Computed values

compound; system; functional; remark; result
hydroxyl-covered monoclinic HfO₂(001) with a bridging OH density of 7.6 × 10¹⁴ cm⁻²; F atom (bonded to 2 Hf of the surface) of reacted NF3 (split into NO (with O from the slab, on O) and 3 × F (on Hf)), areal coverage of 0.95 per square nanometer; PBEsol ΔSCF on r²SCAN+rVV10 geometries; "not checked against measurements; other products may be lower"; F 1s binding energy shift relative to F bonded to N in gas-phase NF₃ -4.89 eV
SiH₃N(CH₃)₂* → N(CH₃)₂* + SiH₃* on Br-precovered, Si-terminated TaSi₂(101̄2) (7.9 Br/nm²); 1.53 nm² surface supercell; rev-vdW-DF2; "the layer has a lower arrangement that the search missed; the saddle has no imaginary mode on a rigid slab; the surface itself rearranges; the layer rearranges into a higher form than its reference, and a lower one may exist; may include a further rebuilding of the surface; a lower path, on which other bonds change too, may exist"; "r(N···Si) of the scissile bond in the transition structure 2.19 angstrom; q_ads(TS), net Bader charge -0.53 e; ΔZPE‡ (forward) 0.03 eV"